DFT results

Formula	Space group	System	Theory	Volume that one added F atom takes up [Å³]	Change of the cell's net moment with one F atom added [μB]
Mg₂Si (dimagnesium silicide)	Pnma	interstitial F atom	r2SCAN meta-GGA	14.4	0.00